Simulation summary

## O vacancy in amorphous In–Ga–Zn–O with a cation ratio In:Ga:Zn of 1:2:1, independent structural model 5 with 171 atoms
HISS results
remark: a learned potential made the glass; not checked against measurements; corrected for the glass's own relaxation
(+2/0) charge transition level below the conduction band minimum, between the most stable site of each charge state: 0.57 eV

## Mg2Cu3Si (P63/mmc), (10-10) top surface, current along [-12-10], single crystal with fully diffuse surfaces
r²SCAN + a Boltzmann size-effect model results
remark: not checked against measurements; its bulk resistivity comes from a calculation that missed its lab check
295 K resistivity of a square nanowire, 5 nm × 5 nm cross-section: 33.7 μΩ·cm
295 K resistivity of a square nanowire, 10 nm × 10 nm cross-section: 23.3 μΩ·cm
295 K resistivity of a square nanowire, 20 nm × 20 nm cross-section: 17.2 μΩ·cm

## 4H-silicon carbide, Hf_Si, 1×10²⁰ cm⁻³ neutral defects on silicon k sites in 4H, averaged over crystal directions
r²SCAN + T-matrix and Boltzmann transport results
remark: this method missed its lab check
lattice thermal conductivity at room temperature with defect scattering from the mass difference only: 143 W m⁻¹ K⁻¹
lattice thermal conductivity at room temperature with defect scattering from force-constant changes only: 246 W m⁻¹ K⁻¹

## rearranged form of amorphous SiO2 with F, one impact of a neutral 25 eV Ar atom, incident along the normal, aimed at a point 0.1 Å from the middle of the widest gap between the top atoms, on a line that passes 1.84 Å from F 0.5 Å below the top and 1.56 Å from O 1.2 Å below the top, slab at 0 K, depths below the host's highest atom, negative above it
r²SCAN molecular dynamics results
remark: the total energy wasn't well conserved; one trajectory, not a mean; a learned potential made the glass
kinetic energy of the substrate at t = 482.4 fs: 4.64 eV
kinetic energy of the substrate at t = 524.4 fs: 4.26 eV

## interstitial Ru in p-OSG (SiCOH), CH3/Si = 2/3, net charge +1, mean of the cells
r2SCAN results
remark: the glass is a bond-switching model; a saddle is unconfirmed
Bader net charge qB of Ru at the top of the migration barrier: 0.79 e
net spin moment at the migration saddle point: 3 Bohr magnetons
d_min(Ru–X), X = any atom, migration saddle point: 2.17 angstrom
saddle-point strain energy of the amorphous network during migration: 0.56 eV

## gaseous CoF⁻, quartet, anion of: cobalt monofluoride
ωB97X-D3(BJ) results
Co partial atomic charge (Hirshfeld): -0.55 e
F partial atomic charge (Hirshfeld): -0.45 e
Hirshfeld spin population on the Co atom: 2.91
Hirshfeld spin population on the F atom: 0.09

## the reaction cyclo[C(CH2CH3)(SiCl2)CHCHCHCH]* → cyclo[C(CH2CH3)(SiCl)CHCHCHCH]* + Cl* on Ni/Si-terminated NiSi(111)
harmonic transition-state theory on optB88-vdW//rev-vdW-DF2 results
remark: the same calculation in rev-vdW-DF2 missed its lab check on barriers; the saddle has no imaginary mode on a rigid slab; the barrier may be too low, as DFT didn't follow the whole path
log10 kf(200 °C) in s⁻¹: 10.7
log10 kf(300 °C) in s⁻¹: 11.0
log10 kf(400 °C) in s⁻¹: 11.2

## acetylacetone (enol) adsorbed on Ir(111), with a quarter layer of O in fcc hollows (2×2), not dissociated, surface concentration 0.98E14 cm-2
r²SCAN+rVV10 results
remark: a bond of the surface opens
deformation energy of the substrate: 2.12 eV
E_def(adsorbate): 4.10 eV
adsorbate-surface interaction energy E_int at the adsorbed geometry: -7.90 eV
nonlocal vdW term of the adsorption energy: -0.71 eV

## BuPO3H2 adsorbed on Si0.5Ge0.5(100)-(2×1), with one H on each dimer atom, not dissociated, surface concentration 0.41E14 cm-2
r²SCAN+rVV10 results
remark: not checked against measurements; one random arrangement of the alloy; at best metastable, as a reacted form is lower in r2SCAN+rVV10
Ead (negative values indicate attraction to the surface): -0.69 eV

## α-Al2O3 (0001) (hydroxylated, bridging OH: 15.3 nm⁻²), I atom (bonded to Hf; accepting 2 H bonds from O; one of 4 alike) of intact adsorbed HfI4, areal coverage of 0.73 per square nanometer
r²SCAN+rVV10 results
d_I-Hf: 2.91 angstrom
shortest H···acceptor distance among hydrogen bonds accepted from O: 2.62 angstrom
perpendicular height above the outermost heavy atom of the adsorbate-free substrate: 3.0 angstrom

## w-AlN:Dy with Dy at 4.17% of cation sites, fully relaxed, single Al46Dy2N48 SQS
LDA results
√(C33^D/ρ): 10.09 km/s

## cleavage of the Ta–O bond by aqueous HF2⁻ in the TaO(OH)2-OTaO(OH)2 cluster model of Ta2O5, 3 extra explicit H2O, [etchant] = 1 M, incoming ligand coordinates to the metal first
PBE0-D3(BJ)/SMD//B3LYP-D4 results
remark: this method missed its lab check; rough, as its top isn't a saddle; the metal has fewer neighbors than in many solids, so may react far more easily than its film; the metal may hold too few waters; ωB97M-V's barriers on metals are below measured ones; forms with a further bridge, which can be much lower, were left out
Gibbs free energy barrier at 25 °C (largest rise from the reactants or any preceding minimum): 68.2 kJ/mol
log₁₀(k_TST/s⁻¹) per bond (25 °C, [etchant] = 1 M): 0.9

## amorphous Si3N4 surface with 4.3 NH2 nm⁻² and 4.3 NH nm⁻², tetrakis(ethylmethylamido)hafnium adsorbed on a full inhibitor layer of acetylacetone (enol) (bound by Hacac + NH2* → C5H7O2* + NH3; 3.4 per nm²), less one molecule per cell,, 1.16 nm² slab cell, gas phase at 10 Pa
transition-state theory on ωB97M-V//r²SCAN+rVV10 results
remark: not checked against measurements; crowded by its periodic images; one patch of a glass that a learned potential made; the slab has a lower form; with estimated vibrations
log10(θ) at adsorption-desorption equilibrium for the intact molecule, 250 °C, reactions ignored: -6.5

## the reaction Sc(CH3C(O)CHC(CH2)O)(acac)2* → Sc(acac)2* + CH3C(O)CHC(CH2)O* on Al/Sc-terminated Al3Sc(111), acac: acetylacetonate
harmonic transition-state theory on optB88-vdW//rev-vdW-DF2 results
remark: the same calculation in rev-vdW-DF2 missed its lab check on barriers
log10 kf(200 °C) in s⁻¹: 7.2
log10 kf(300 °C) in s⁻¹: 8.6
log10 kf(400 °C) in s⁻¹: 9.6
base-10 logarithm of the per-site reverse rate constant in s⁻¹ at 300 °C and unit coverages: 9.0

## surface dissociation step CC(O)CCO(ad) → 2 CCO(ad) on molybdenum(321)
optB88-vdW//rev-vdW-DF2 results
remark: not checked against measurements
reaction energy with each species adsorbed separately: -0.37 eV

## gaseous HfCl3(OiPr), name: trichloro(isopropoxo)hafnium
ωB97M-V//ωB97X-D3(BJ) results
remark: not checked against measurements
vertical ionization potential: 10.96 eV
adiabatic ionization energy: 10.11 eV
adiabatic electron affinity (EA_a): 0.61 eV
first VDE of the corresponding monoanion: 2.03 eV

## electron-attachment-induced cleavage of vapor-phase MoH2F2 into neutral MoHF2 and the atomic hydrogen anion
B2GP-PLYP-D3(BJ)//ωB97X-D3(BJ) results
remark: not checked against measurements; a ground state's spin is unsure
thermochemical threshold Eth(0 K): 2.01 eV

## ZnCl2 (solid), framework structure, space group I-42d, 2 formula units per primitive cell
PBE0-D4//rev-vdW-DF2 results
remark: the same calculation in rev-vdW-DF2 missed its lab check on differences between like compounds; melting and decomposition are ignored
vapour pressure at 25 °C expressed as log₁₀(p/Pa): -11.5
vapour pressure at 250 °C expressed as log₁₀(p/Pa): -0.8
vapour pressure at 300 °C expressed as log₁₀(p/Pa): 0.4
vapour pressure at 350 °C expressed as log₁₀(p/Pa): 1.5
equilibrium sublimation temperature at p = 1 Torr: 660 K

## w-Al0.67Sc0.33N:Ga with Ga at 8.33% of cation sites, (0001) film, -1% epitaxial strain, one Al28Sc16Ga4N48 SQS supercell, single-domain state
PBEsol results
remark: the same calculation in r2SCAN+rVV10 missed its lab check
piezoelectric charge constant d33,f of a clamped film, perpendicular to the film plane: 10.04 pm/V

## initially bare MgO(100), after adsorbing 11.4 HF per nm², removal of one surface atom as H2O(g), 1.41 nm² cell
r²SCAN+rVV10 results
remark: not checked against measurements; a rebuilt layer, which a real surface needn't reach; an upper bound
energy required for removal at the least strongly held site found, any ligands being taken from the surface: 4.00 eV

## anion dissociation (SbClBr2⁻ → SbClBr⁻ + Br, gas phase)
ωB97M-V//ωB97X-D3(BJ) results
remark: not checked against measurements; a ground state's spin is unsure
ΔE_diss(0 K): 2.80 eV

## clean C54 TiSi2(001) surface, surface Ti atom (bonded to 8 Si, and to Cl of the adsorbate; 0.1 Å above the adsorbate-free surface's top heavy atom) beside intact adsorbed HfCl4, areal coverage of 0.64 per square nanometer
PBEsol ΔSCF on r²SCAN+rVV10 geometries results
remark: its lab check passed, but had no case like this; the thin slab distorts; the surface is metastable, as it has a lower form; partly dissociated, with a bond stretched by over 18%; its calibration, in a metal, may not carry over
EB(Ti 2p3/2) (EF = 0, calibrated to one experimental line): 454.06 eV

## gaseous RhHCl3I
ωB97M-V//ωB97X-D3(BJ) results
remark: a species has a lower, rearranged form
ground-state spin multiplicity (2S+1): 3

## WCl6* + SiI3* → WCl5* + SiClI3* step on the (112) surface of tetragonal WSi2 with Si termination
optB88-vdW//rev-vdW-DF2 results
remark: the same calculation in rev-vdW-DF2 missed its lab check; only an estimate, as no saddle converged; further bonds break past the saddle
reaction barrier referenced to the separately adsorbed reactants: 1.20 eV

## surface step NH3* + Cl* → NH2* + HCl* on the (110) face of tungsten
r²SCAN+rVV10//rev-vdW-DF2 results
remark: the same calculation in rev-vdW-DF2 missed its lab check; only an estimate, as no saddle converged
reaction barrier referenced to the separately adsorbed reactants: 1.92 eV

## HfF4(100) with one added HfF4 unit, reaction Hf* + 4 F* + 2 CH4(g) → HfF2(CH3)2(g) + 2 HF(g) at the added Hf atom (originally bonded to 6 F), 1.52 nm² cell
RPBE//r²SCAN+rVV10 results
remark: r2SCAN+rVV10 missed its lab check on which materials etch
overall reaction energy, normalised to the number of atoms removed: 4.43 eV

## reaction Ni(dmap)* → Ni(CH3N(CH2)CH2CH(CH3)O)* + H* on Ni(111), dmap: 1-dimethylamino-2-propoxide
r²SCAN+rVV10//rev-vdW-DF2 results
remark: this method puts whole depositions too far uphill
reaction energy with each species adsorbed separately: 0.06 eV

## molybdenum disilicide (#139), freestanding nanowire (growth direction [001], diameter 1.02 nm), modeled as a periodic Mo16Si32 cell of 48 atoms
r2SCAN results
N_broken/N_bulk for bonds no longer than 3.13 Å in the ideal cut: 20 %
fraction of undercoordinated atoms in the ideal bulk-cut structure: 75 %

## clean Ru(0001) surface, reaction [C2F3O2]* + Ru(tmm)(CO)3 → [C2F3O2]Ru(tmm)(CO)2* + CO (Ru(tmm)(CO)3 = tricarbonyl(trimethylenemethane)ruthenium) at a full inhibitor layer of CF3COOH (bound by CF3COOH → C2O2F3* + ½ H2; 6.3 per nm²), surface cell area 1.57 nm²
optB88-vdW//r²SCAN+rVV10 results
remark: not checked against measurements
energy change of reaction from isolated reactants to adsorbed products: 2.05 eV
ΔE_rxn (separated reactants → separated products): 2.23 eV

## a-Al2O3-coated a-InGaZnO4, model's 8 O atoms bonded to two Zn, one Ga and one In in the amorphous InGaZnO4 in a stack
PBEsol on HSE06 geometries results
remark: atoms' shifts narrowly missed their lab check; one small model of the interface
mean initial-state O 1s binding energy shift relative to the average in the amorphous InGaZnO4 interior: 0.35 eV
min. initial-state O 1s CLS (vs. a-InGaZnO4 interior average): -0.20 eV
highest initial-state O 1s binding energy shift with respect to the average inside the a-InGaZnO4: 0.92 eV

## 2H-molybdenum disulfide, C_i
DD-RSH-CAM results
shortest C–S separation, defect charge -1: 1.64 angstrom
shortest C–S separation, defect charge -2: 1.66 angstrom

## bixbyite In2O3 (Ia-3), interstitial Ru, with the pure elements as reservoirs
rev-vdW-DF2 with HSE06 band edges results
remark: a lower state may be missing; an unsure finite-size correction; not checked against measurements
ΔHf (EF = E_VBM + Eg/2): 1.43 eV
thermodynamically stable charge state at EF = E_VBM + Eg/2: 3 e